Relaxed structures from a DFT study of Al(N(CH3)2)F2 adsorbed on Al-terminated NiAl(100)

They can include metastable forms and reference structures, such as a clean host or a free molecule. Learned potentials proposed many of the starting structures, and made any amorphous part.

A slab (Al49C2F2H6NNi36), relaxed in rev-vdW-DF2 with the first 48 atoms held:
96
Lattice="10.3862 0 0 -3.9947 9.5872 0 0 0 27.5" pbc="T T F"
Al 1.997 0.4 6
Al 5.992 1.198 6
Al -0.399 1.997 6
Al 3.595 2.796 6
Al 7.59 3.595 6
Al 1.198 4.394 6
Al 5.193 5.193 6
Al -1.198 5.992 6
Al 2.796 6.791 6
Al 6.791 7.59 6
Al 0.399 8.389 6
Al 4.394 9.188 6
Ni 0 0 7.44
Ni 3.995 0.799 7.44
Ni 7.989 1.598 7.44
Ni 1.598 2.397 7.44
Ni 5.593 3.196 7.44
Ni -0.799 3.995 7.44
Ni 3.196 4.794 7.44
Ni 7.19 5.593 7.44
Ni 0.799 6.392 7.44
Ni 4.794 7.19 7.44
Ni -1.598 7.989 7.44
Ni 2.397 8.788 7.44
Al 1.997 0.4 8.881
Al 5.992 1.198 8.881
Al -0.399 1.997 8.881
Al 3.595 2.796 8.881
Al 7.59 3.595 8.881
Al 1.198 4.394 8.881
Al 5.193 5.193 8.881
Al -1.198 5.992 8.881
Al 2.796 6.791 8.881
Al 6.791 7.59 8.881
Al 0.399 8.389 8.881
Al 4.394 9.188 8.881
Ni 0 0 10.321
Ni 3.995 0.799 10.321
Ni 7.989 1.598 10.321
Ni 1.598 2.397 10.321
Ni 5.593 3.196 10.321
Ni -0.799 3.995 10.321
Ni 3.196 4.794 10.321
Ni 7.19 5.593 10.321
Ni 0.799 6.392 10.321
Ni 4.794 7.19 10.321
Ni -1.598 7.989 10.321
Ni 2.397 8.788 10.321
Al 1.986 0.416 11.784
Al 5.972 1.179 11.762
Al -0.391 1.989 11.783
Al 3.589 2.768 11.762
Al 7.599 3.617 11.756
Al 1.208 4.363 11.762
Al 5.209 5.207 11.756
Al -1.203 6.007 11.769
Al 2.815 6.794 11.759
Al 6.769 7.605 11.767
Al 0.388 8.391 11.776
Al 4.405 9.191 11.788
Ni 7.945 1.642 13.197
Ni 5.615 3.192 13.176
Ni -0.785 4.023 13.232
Ni 3.222 4.775 13.159
Ni 0.816 6.367 13.156
Ni -1.655 8.027 13.215
Ni 2.387 8.759 13.245
Ni 3.96 0.737 13.327
Ni 1.602 2.375 13.342
Ni 7.222 5.635 13.266
Ni 4.778 7.187 13.313
Ni 0.047 0.005 13.379
Al 5.985 1.195 14.579
Al -0.465 2.038 14.589
Al 3.645 2.83 14.56
Al 7.583 3.634 14.606
Al 1.238 4.411 14.614
Al 5.185 5.147 14.581
Al 2.781 6.743 14.625
Al 6.749 7.555 14.624
Al 4.357 9.232 14.598
Al -1.115 5.996 14.656
Al 0.412 8.281 14.655
Al 2.031 0.435 14.763
F 7.106 7.463 16.424
N 2.161 0.153 16.741
Al -1.463 7.784 16.749
H 0.04 0.073 17.047
H 4.25 0.555 16.973
H 3.182 1.94 17.343
C 3.288 0.842 17.422
C 0.934 0.513 17.504
H 0.812 1.611 17.523
F -1.217 7.39 18.358
H 1.014 0.154 18.544
H 3.304 0.566 18.489

A slab (Al49C2F2H6NNi36), relaxed in rev-vdW-DF2 with the first 48 atoms held:
96
Lattice="10.3862 0 0 -3.9947 9.5872 0 0 0 27.5" pbc="T T F"
Al 1.997 0.4 6
Al 5.992 1.198 6
Al -0.399 1.997 6
Al 3.595 2.796 6
Al 7.59 3.595 6
Al 1.198 4.394 6
Al 5.193 5.193 6
Al -1.198 5.992 6
Al 2.796 6.791 6
Al 6.791 7.59 6
Al 0.399 8.389 6
Al 4.394 9.188 6
Ni 0 0 7.44
Ni 3.995 0.799 7.44
Ni 7.989 1.598 7.44
Ni 1.598 2.397 7.44
Ni 5.593 3.196 7.44
Ni -0.799 3.995 7.44
Ni 3.196 4.794 7.44
Ni 7.19 5.593 7.44
Ni 0.799 6.392 7.44
Ni 4.794 7.19 7.44
Ni -1.598 7.989 7.44
Ni 2.397 8.788 7.44
Al 1.997 0.4 8.881
Al 5.992 1.198 8.881
Al -0.399 1.997 8.881
Al 3.595 2.796 8.881
Al 7.59 3.595 8.881
Al 1.198 4.394 8.881
Al 5.193 5.193 8.881
Al -1.198 5.992 8.881
Al 2.796 6.791 8.881
Al 6.791 7.59 8.881
Al 0.399 8.389 8.881
Al 4.394 9.188 8.881
Ni 0 0 10.321
Ni 3.995 0.799 10.321
Ni 7.989 1.598 10.321
Ni 1.598 2.397 10.321
Ni 5.593 3.196 10.321
Ni -0.799 3.995 10.321
Ni 3.196 4.794 10.321
Ni 7.19 5.593 10.321
Ni 0.799 6.392 10.321
Ni 4.794 7.19 10.321
Ni -1.598 7.989 10.321
Ni 2.397 8.788 10.321
Al 1.994 0.393 11.748
Al 5.985 1.219 11.745
Al -0.398 2.016 11.765
Al 3.6 2.825 11.771
Al 7.598 3.6 11.753
Al 1.229 4.416 11.794
Al 5.195 5.189 11.782
Al -1.195 5.984 11.775
Al 2.789 6.771 11.792
Al 6.781 7.582 11.79
Al 0.384 8.369 11.762
Al 4.391 9.155 11.758
Ni -0.01 0.022 13.21
Ni 3.989 0.811 13.156
Ni 7.983 1.545 13.167
Ni 1.613 2.384 13.195
Ni -1.613 7.964 13.25
Ni 2.352 8.812 13.172
Ni 5.582 3.222 13.301
Ni -0.73 4.036 13.307
Ni 7.181 5.603 13.276
Ni 4.803 7.125 13.315
Ni 3.307 4.807 13.379
Ni 0.737 6.399 13.356
Al 7.641 3.517 14.476
Al 2.014 0.411 14.589
Al 5.983 1.188 14.586
Al -0.396 1.981 14.605
Al 3.586 2.739 14.621
Al 1.273 4.367 14.625
Al 2.76 6.852 14.588
Al 0.375 8.453 14.606
Al 4.353 9.189 14.587
Al -1.254 5.986 14.683
Al 6.76 7.735 14.68
Al 5.296 5.176 14.806
F -1.671 5.864 16.498
N 5.636 5.255 16.796
Al 7.063 6.637 16.913
H 6.939 3.569 16.994
H 4.198 6.798 17.147
H 5.239 3.233 17.406
C 6.037 3.994 17.467
H 3.598 5.139 17.454
C 4.471 5.807 17.547
H 6.268 4.187 18.528
H 4.723 5.923 18.613
F 7.215 6.952 18.552

A slab (Al49C2F2H6NNi36), relaxed in rev-vdW-DF2 with the first 48 atoms held:
96
Lattice="10.3862 0 0 -3.9947 9.5872 0 0 0 27.5" pbc="T T F"
Al 1.997 0.4 6
Al 5.992 1.198 6
Al -0.399 1.997 6
Al 3.595 2.796 6
Al 7.59 3.595 6
Al 1.198 4.394 6
Al 5.193 5.193 6
Al -1.198 5.992 6
Al 2.796 6.791 6
Al 6.791 7.59 6
Al 0.399 8.389 6
Al 4.394 9.188 6
Ni 0 0 7.44
Ni 3.995 0.799 7.44
Ni 7.989 1.598 7.44
Ni 1.598 2.397 7.44
Ni 5.593 3.196 7.44
Ni -0.799 3.995 7.44
Ni 3.196 4.794 7.44
Ni 7.19 5.593 7.44
Ni 0.799 6.392 7.44
Ni 4.794 7.19 7.44
Ni -1.598 7.989 7.44
Ni 2.397 8.788 7.44
Al 1.997 0.4 8.881
Al 5.992 1.198 8.881
Al -0.399 1.997 8.881
Al 3.595 2.796 8.881
Al 7.59 3.595 8.881
Al 1.198 4.394 8.881
Al 5.193 5.193 8.881
Al -1.198 5.992 8.881
Al 2.796 6.791 8.881
Al 6.791 7.59 8.881
Al 0.399 8.389 8.881
Al 4.394 9.188 8.881
Ni 0 0 10.321
Ni 3.995 0.799 10.321
Ni 7.989 1.598 10.321
Ni 1.598 2.397 10.321
Ni 5.593 3.196 10.321
Ni -0.799 3.995 10.321
Ni 3.196 4.794 10.321
Ni 7.19 5.593 10.321
Ni 0.799 6.392 10.321
Ni 4.794 7.19 10.321
Ni -1.598 7.989 10.321
Ni 2.397 8.788 10.321
Al 7.574 3.579 11.745
Al 5.183 5.166 11.748
Al -1.188 6.018 11.738
Al 6.806 7.607 11.739
Al 2.023 0.413 11.812
Al 5.957 1.193 11.787
Al -0.381 1.996 11.765
Al 3.589 2.77 11.806
Al 1.215 4.374 11.771
Al 2.79 6.789 11.752
Al 0.387 8.428 11.826
Al 4.393 9.193 11.754
Ni -0.829 4.024 13.147
Ni 7.207 5.593 13.122
Ni 4.801 7.165 13.126
Ni 10.377 0 13.241
Ni 8 1.592 13.22
Ni 0.815 6.384 13.187
Ni 2.401 8.793 13.247
Ni 5.584 3.181 13.295
Ni 3.196 4.821 13.281
Ni -1.606 8.015 13.286
Ni 1.607 2.364 13.373
Ni 3.957 0.795 13.622
Al 6.751 7.517 14.544
Al 6.147 1.208 14.622
Al -0.469 2.049 14.584
Al 7.603 3.653 14.581
Al 1.133 4.426 14.59
Al 5.248 5.235 14.586
Al -1.219 5.978 14.574
Al 2.842 6.803 14.62
Al 4.439 9.125 14.588
Al 3.584 2.932 14.655
Al 0.45 8.213 14.749
Al 1.812 0.33 14.75
Al 4.022 0.67 16.251
F 5.822 1.124 16.464
F 3.741 2.523 16.452
N 2.162 0.354 16.787
H -1.458 7.855 17.02
H 1.479 2.368 17.056
H -3.137 8.36 17.388
C 1.399 1.385 17.535
C -2.073 8.646 17.468
H 0.331 1.106 17.576
H -1.815 8.729 18.538
H 1.775 1.462 18.569

A slab (Al49C2F2H6NNi36), relaxed in rev-vdW-DF2 with the first 48 atoms held:
96
Lattice="10.3862 0 0 -3.9947 9.5872 0 0 0 27.5" pbc="T T F"
Al 1.997 0.4 6
Al 5.992 1.198 6
Al -0.399 1.997 6
Al 3.595 2.796 6
Al 7.59 3.595 6
Al 1.198 4.394 6
Al 5.193 5.193 6
Al -1.198 5.992 6
Al 2.796 6.791 6
Al 6.791 7.59 6
Al 0.399 8.389 6
Al 4.394 9.188 6
Ni 0 0 7.44
Ni 3.995 0.799 7.44
Ni 7.989 1.598 7.44
Ni 1.598 2.397 7.44
Ni 5.593 3.196 7.44
Ni -0.799 3.995 7.44
Ni 3.196 4.794 7.44
Ni 7.19 5.593 7.44
Ni 0.799 6.392 7.44
Ni 4.794 7.19 7.44
Ni -1.598 7.989 7.44
Ni 2.397 8.788 7.44
Al 1.997 0.4 8.881
Al 5.992 1.198 8.881
Al -0.399 1.997 8.881
Al 3.595 2.796 8.881
Al 7.59 3.595 8.881
Al 1.198 4.394 8.881
Al 5.193 5.193 8.881
Al -1.198 5.992 8.881
Al 2.796 6.791 8.881
Al 6.791 7.59 8.881
Al 0.399 8.389 8.881
Al 4.394 9.188 8.881
Ni 0 0 10.321
Ni 3.995 0.799 10.321
Ni 7.989 1.598 10.321
Ni 1.598 2.397 10.321
Ni 5.593 3.196 10.321
Ni -0.799 3.995 10.321
Ni 3.196 4.794 10.321
Ni 7.19 5.593 10.321
Ni 0.799 6.392 10.321
Ni 4.794 7.19 10.321
Ni -1.598 7.989 10.321
Ni 2.397 8.788 10.321
Al 1.205 4.391 11.737
Al -1.199 5.997 11.738
Al 2.006 0.397 11.78
Al 5.986 1.221 11.791
Al -0.425 1.977 11.769
Al 3.606 2.785 11.777
Al 7.574 3.57 11.771
Al 5.196 5.184 11.782
Al 2.803 6.805 11.768
Al 6.788 7.596 11.768
Al 0.408 8.405 11.775
Al 4.404 9.201 11.767
Ni 0.795 6.384 13.145
Ni 1.552 2.422 13.179
Ni -0.795 3.998 13.167
Ni 3.188 4.805 13.224
Ni 7.234 5.585 13.171
Ni -1.573 7.975 13.244
Ni 2.43 8.844 13.218
Ni 4.037 0.755 13.344
Ni 4.756 7.203 13.278
Ni -3.985 9.566 13.302
Ni 7.933 1.579 13.379
Ni 5.579 3.188 13.368
Al 1.995 0.41 14.597
Al -0.391 2.032 14.593
Al 3.509 2.816 14.568
Al 7.63 3.654 14.588
Al 1.17 4.41 14.596
Al 5.205 5.227 14.619
Al -1.164 5.972 14.609
Al 2.717 6.755 14.645
Al 6.831 7.53 14.584
Al 4.441 9.163 14.622
Al 0.432 8.284 14.669
Al 5.94 1.226 14.768
F 4.136 8.936 16.419
N 5.94 0.925 16.746
Al 2.328 8.562 16.75
H 3.855 0.518 16.99
H 7.941 1.636 17.041
H 4.328 2.205 17.348
C 4.641 1.147 17.432
C 6.95 1.715 17.503
H 6.658 2.781 17.523
F 2.264 8.097 18.358
H 4.734 0.893 18.501
H 7.013 1.352 18.543

A slab (Al49C2F2H6NNi36), relaxed in rev-vdW-DF2 with the first 48 atoms held:
96
Lattice="10.3862 0 0 -3.9947 9.5872 0 0 0 27.5" pbc="T T F"
Al 1.997 0.4 6
Al 5.992 1.198 6
Al -0.399 1.997 6
Al 3.595 2.796 6
Al 7.59 3.595 6
Al 1.198 4.394 6
Al 5.193 5.193 6
Al -1.198 5.992 6
Al 2.796 6.791 6
Al 6.791 7.59 6
Al 0.399 8.389 6
Al 4.394 9.188 6
Ni 0 0 7.44
Ni 3.995 0.799 7.44
Ni 7.989 1.598 7.44
Ni 1.598 2.397 7.44
Ni 5.593 3.196 7.44
Ni -0.799 3.995 7.44
Ni 3.196 4.794 7.44
Ni 7.19 5.593 7.44
Ni 0.799 6.392 7.44
Ni 4.794 7.19 7.44
Ni -1.598 7.989 7.44
Ni 2.397 8.788 7.44
Al 1.997 0.4 8.881
Al 5.992 1.198 8.881
Al -0.399 1.997 8.881
Al 3.595 2.796 8.881
Al 7.59 3.595 8.881
Al 1.198 4.394 8.881
Al 5.193 5.193 8.881
Al -1.198 5.992 8.881
Al 2.796 6.791 8.881
Al 6.791 7.59 8.881
Al 0.399 8.389 8.881
Al 4.394 9.188 8.881
Ni 0 0 10.321
Ni 3.995 0.799 10.321
Ni 7.989 1.598 10.321
Ni 1.598 2.397 10.321
Ni 5.593 3.196 10.321
Ni -0.799 3.995 10.321
Ni 3.196 4.794 10.321
Ni 7.19 5.593 10.321
Ni 0.799 6.392 10.321
Ni 4.794 7.19 10.321
Ni -1.598 7.989 10.321
Ni 2.397 8.788 10.321
Al 2.006 0.393 11.74
Al -0.408 2.002 11.74
Al 5.99 1.199 11.784
Al 3.602 2.803 11.769
Al 7.581 3.6 11.779
Al 1.202 4.403 11.768
Al 5.215 5.201 11.768
Al -1.197 5.991 11.784
Al 2.795 6.815 11.768
Al 6.779 7.568 11.768
Al 0.407 8.383 11.78
Al 4.378 9.169 11.769
Ni 1.589 2.382 13.139
Ni 8.027 1.577 13.196
Ni -0.793 3.983 13.247
Ni 3.231 4.847 13.2
Ni -1.631 8.016 13.196
Ni 6.391 9.586 13.157
Ni 3.981 0.803 13.25
Ni 5.537 3.213 13.293
Ni 7.221 5.585 13.345
Ni 0.836 6.349 13.294
Ni 4.78 7.169 13.328
Ni 2.377 8.813 13.347
Al 1.96 0.417 14.604
Al 5.998 1.237 14.629
Al -0.368 1.97 14.604
Al 7.618 3.534 14.596
Al 1.208 4.295 14.644
Al 5.241 5.182 14.633
Al -1.166 6.011 14.629
Al 2.768 6.829 14.633
Al 6.801 7.64 14.606
Al 0.331 8.392 14.597
Al 4.436 9.216 14.607
Al 3.499 2.769 14.651
F 4.868 5.044 16.423
F 2.781 6.425 16.421
Al 3.06 4.579 16.701
H 1.69 2.485 18.073
N 2.812 4.233 18.436
C 2.069 3.083 18.917
H 3.884 5.925 19.106
H 2.701 2.423 19.543
H 1.2 3.39 19.532
C 3.33 5.063 19.508
H 2.514 5.455 20.148
H 4.019 4.496 20.164
